Computed values

Calculations on an O atom (bonded to 2 In, 1 Ga and 1 Zn; 3.84 Å from the defect) at an O vacancy (charge 0; the missing O was bonded to 2 In and 1 Zn; nearest metals In at 2.0 Å, Zn at 2.1 Å, In at 2.6 Å, In at 2.7 Å and Ga at 3.4 Å) in amorphous multicomponent oxide with In, Ga and Zn cations in a mole ratio of 3:1:1 with r2SCAN (remark: not checked against measurements; a learned potential made the glass; it may ionize in a larger cell; with the core hole its sign may differ) yield a ΔEB(O 1s, initial state) with respect to the pristine-film O average of 0.41 eV and an initial-state oxygen 1s core-electron binding energy minus that of the same atom without the defect of -0.06 eV. Calculations on interstitial Ru in monoclinic HfO2 (P21/c) (charge -1, spin 1/2, about C1 symmetry, nucleus: Hf with 7 O at 2.11 to 2.29 Å and 1 Ru at 2.72 Å, 2.72 Å from the atom with the most spin) with HSE06 (remark: hardly checked against measurements for such a metal; this charge is never the stable one; the isotropic part lacks core polarization) yield a ¹⁷⁷Hf principal hyperfine coupling constant (smallest in magnitude) of -6.33 MHz, a ¹⁷⁷Hf principal hyperfine coupling constant (middle by magnitude) of -6.60 MHz and a principal component of A(¹⁷⁷Hf) with the largest absolute value of -7.93 MHz. With r2SCAN+rVV10, we obtain for SiH2 adsorbed on a free monolayer of MoS2 (coverage 0.72 per nm², intact) a shortest bond length between an Si atom of the adsorbate and an S atom of the surface of 2.26 Å and a largest change in silicon-hydrogen bond length on adsorption of -0.008 Å. With r2SCAN-D4//rev-vdW-DF2, we obtain for GeBr4 in solid form (molecular solid, P21/c, 4 f.u. per primitive cell) (remark: the same calculation in rev-vdW-DF2 missed its lab check on differences between like compounds; melting and decomposition are ignored) a common logarithm of the equilibrium vapor pressure in Pa at -50 °C of 1.8, a common logarithm of the equilibrium vapor pressure in Pa at 0 °C of 3.9, a common logarithm of the equilibrium vapor pressure in Pa at 25 °C of 4.7, a common logarithm of the equilibrium vapor pressure in Pa at 50 °C of 5.3 and a temperature for a sublimation pressure of 1 Torr of 230 K. With r2SCAN + transition-state theory with a kT/h prefactor, we obtain for O-vacancy defect near the interface between SiO2 and Si(001) (0.0 Å into the Si from interface 1, total charge 0, reaction: Si-Si + H2 → Si-H + H-Si) (remark: one path at one site in one model; the reactants have a lower arrangement; not checked against measurements) a decadic logarithm of the forward rate constant in 1/s, corrected for zero-point energy, at 125 °C of -3.9 and a decadic logarithm of the forward rate constant in 1/s, corrected for zero-point energy, at 400 °C of 3.2. With PBEsol on r2SCAN geometries, we obtain for Co impurity in tungsten disilicide (WSi2) (I4/mmm) (chemical-potential range limited by precipitation of the pure elements or by vacancies forming spontaneously, without other compounds as competing phases) (remark: the same calculation in r2SCAN missed its lab check; may not be converged with the cell's size; the lone guest isn't fully relaxed; this route is in doubt) an equilibrium Ea for W-vacancy-assisted diffusion from the ground-state site, W-rich of 9.53 eV, an equilibrium Ea for Si-vacancy-assisted diffusion from the ground-state site, W-rich of 2.09 eV, an equilibrium Ea for W-vacancy-assisted diffusion from the ground-state site, Si-rich of 8.06 eV and an equilibrium Ea for Si-vacancy-assisted diffusion from the ground-state site, Si-rich of 4.64 eV. With r2SCAN with HSE06 band edges, we obtain for an In-on-Al substitution (InAl) in Al7GaN8 (Cm) (atomically ordered alloy, substitution at the 2a Wyckoff site, 4 neighbouring N atoms, average site–N distance 1.90 Å, atoms exchanged with the pure elements) (remark: not checked against measurements) an E_form (EF at midgap) of 3.64 eV and a preferred defect charge q with the electron chemical potential at mid-gap of 0.00 e. With rev-vdW-DF2, we obtain for surface-bound CH3C(O)CHC(CH2)O on aluminum-terminated θ-CuAl2(001) a closest C(ads)–Al(surf) contact of 2.07 Å, a closest O(ads)–Al(surf) contact of 1.82 Å, a longest C–C bond in the adsorbed species of 1.51 Å and a maximum C–O bond distance in the adsorbate of 1.54 Å.